Calculated properties

one-shot HSE06 on r²SCAN+rVV10 orbitals and geometries gives a free-standing HfO2 slab (parent phase: tetragonal P42/nmc, orientation: (100), cation layers: 8) (indices for (a, b, c) = (3.6, 3.6, 5.2) Å, 5 H2O(ads) per 37 Å² on each side) (remark: not checked against measurements; it may have no barrier to the lower form; some molecules are loosely bound and turn easily; sensitive to the arrangement of H; only metastable; the k-mesh can miss a band edge) an electron affinity (from the bulk band edge, mean of both faces) of 0.56 eV.
optB88-vdW//rev-vdW-DF2 predicts that the reaction Mo(N(CH3)2)4(g) + 2 SiH4(g) → MoSi2(s) + 4 CH3NCH2(g) + 6 H2(g) (remark: this method missed its lab check, putting depositions too far uphill) has an electronic reaction energy of 1.99 eV, a reaction free energy with each gas at 1 bar (200 °C) of -3.18 eV, a reaction free energy with each gas at 1 bar (300 °C) of -4.10 eV and a reaction free energy with each gas at 1 bar (400 °C) of -5.02 eV.
HSE06 + Boltzmann transport with a constant relaxation time gives NbBe3 [R-3m] (r2SCAN structure) (remark: the same calculation in r2SCAN missed its lab check on Hall coefficients for a constant mean free path) an ordinary weak-field Hall coefficient at 295 K (negative if electron-like) (field along a) of 1.75 ×10⁻¹⁰ m³/C, an ordinary weak-field Hall coefficient at 295 K (negative if electron-like) (field along c) of -3.74 ×10⁻¹⁰ m³/C and an ordinary weak-field Hall coefficient at 295 K (negative if electron-like) (averaged over directions) of -0.081 ×10⁻¹⁰ m³/C.
DFT (r2SCAN) gives an O atom (bonded to 1 In and 2 Ga; 2.59 Å from the defect) at an O vacancy holding one H (charge -1; as H on metal; the missing O was bonded to 1 In and 2 Ga; nearest metals Ga at 1.4 Å, In at 1.9 Å, Ga at 2.1 Å, In at 3.4 Å and Ga at 3.5 Å) in amorphous In-Ga-Zn oxide (In:Ga:Zn = 1:4:1) (remark: such values missed their lab check; a learned potential made the glass; metals trap two of the electrons, and in HSE06 such forms are almost never as stable as charge +1) a quadrupole coupling C_Q of ¹⁷O of 5.36 MHz and a field-gradient asymmetry η of 0.33.
CCSD(T)//ωB97X-D3(BJ) gives SnHCl2⁺ formation from gas-phase SnH2Cl2 (e⁻ + SnH2Cl2 → SnHCl2⁺ + H + 2e⁻) (remark: not checked against measurements) a thermochemical threshold energy at 0 K of 11.28 eV.
hybrid DFT (HSE06) gives the point defect Pt_i in wurtzite GaN (total magnetic moment 0 μB for q = +4 and 1 μB for q = +3) (remark: one charge is never the lowest (negative U); such values missed their lab check) a relaxation energy (charge +4, from the geometry of charge +3) of 0.93 eV, a Huang Rhys factor (charge +4, from the geometry of charge +3) of 23, an effective phonon energy (charge +4, along the +4/+3 configuration coordinate) of 37 meV, a relaxation energy (charge +3, from the geometry of charge +4) of 0.97 eV, a Huang Rhys factor (charge +3, from the geometry of charge +4) of 25 and an effective phonon energy (charge +3, along the +4/+3 configuration coordinate) of 35 meV.
r²SCAN+rVV10//rev-vdW-DF2 gives the reaction Al(CH3)(Cp)* → Al(CH3)* + (Cp)* on Al-terminated γ-TiAl(110) (remark: this method puts whole depositions too far uphill; the slab's lower magnetic state isn't used) a reaction energy (each species adsorbed separately) of -0.18 eV.
ωB97M-V//r²SCAN+rVV10 predicts that adsorbed SiH2I2 on a bare β-Ga2O3 (010) surface (undissociated, 0.73 molecules/nm²) (remark: not checked against measurements; partly dissociated, with a bond stretched by over 18%; the surface is metastable, as it has a lower form; at best metastable, as a reacted form is lower in r2SCAN+rVV10) has an adsorption energy (negative if bound) of -2.01 eV.
r²SCAN on HSE06 geometries gives the point defect V_P in zincblende GaP (charge 0, spin 1/2, about Cs symmetry, nucleus: Ga with 4 P at 2.36 to 2.37 Å, 3.92 Å from the atom with the most spin, mean of 2 alike) (remark: this charge is never the stable one; the isotropic part lacks core polarization; in a test radical the isotropic part was over 25% off the all-electron value) an isotropic ⁶⁹Ga hyperfine coupling a of 58.7 MHz and an axial ⁶⁹Ga hyperfine coupling b (A∥ = a + 2b) of 3.64 MHz.
DFT (PBEsol) gives the band of the scissor of SiH2 bonded to two Si (one mode per cell) at the reacting site before the step SiH2* → Si* + H2(g) (bridging the two atoms of one dimer (Si and Si)) on (2×1)-reconstructed Si(001) with all other surface sites left bare (lateral cell size 2.4 nm²) (remark: not checked against measurements) an infrared intensity (per cell, field normal to the surface) of 51 km/mol.
r²SCAN ΔSCF on r²SCAN+rVV10 geometries gives an O atom (bonded to Mo, and to Al of the surface; one of 2 alike) of intact adsorbed MoO2Cl2 on bare Al(111) (coverage 0.91 per nm²) (remark: its lab check passed, but had no case like this; partly dissociated, with a bond stretched by over 18%; at best metastable, as a reacted form is lower) a core-level O 1s binding energy (from the Fermi level, calibrated to one measured line) of 529.44 eV.
r²SCAN+rVV10 gives NH2/NH3-terminated AlN(0001) (3:1, one ligand on every top Al) after HF adsorption at 6.0 nm⁻² (lateral cell area of 1.00 nm²) (remark: from a provisional projection; the polar slab has an unscreened field) a mean H-N ICOHP (added H bonded to 1 N) of -8.74 eV and a mean H-N bond order ICOBI (added H bonded to 1 N) of 0.84.